First-principles data

Compound, Symmetry, Case, Method, Remark, Result
iridium(III) fluoride, R-3c, mobile electrons, r2SCAN + spin-orbit coupling, "The undoped crystal's own electrons and holes change the coefficient by 10 μV/K or more up to 10¹⁸ per cm³ at 900 K, and the second set's often at heavier doping and lower temperature too. Those values hang on the gap, and on giving electrons and holes the same relaxation time. r2SCAN usually makes a gap too narrow. HSE06 gives these bands a gap of 3.11 eV", thermopower at 600 K for a doping level of 1e+18 cm⁻³ -864 μV K⁻¹; thermopower at 600 K for a doping level of 1e+19 cm⁻³ -666 μV K⁻¹; thermopower at 600 K for a doping level of 1e+20 cm⁻³ -467 μV K⁻¹; thermopower at 600 K for a doping level of 1e+21 cm⁻³ -269 μV K⁻¹
H4K2N2O2Si, P21/c, -, DFT (r2SCAN), -, "K rms displacement from equilibrium along a, ⟨u_a²⟩^(1/2), at 298 K 0.147 Å; RMS atomic displacement (K, b axis, 298 K) 0.133 Å; rms displacement of K along c at 298 K 0.125 Å; Si rms displacement from equilibrium along a, ⟨u_a²⟩^(1/2), at 298 K 0.111 Å; RMS atomic displacement (Si, b axis, 298 K) 0.100 Å; rms displacement of Si along c at 298 K 0.098 Å"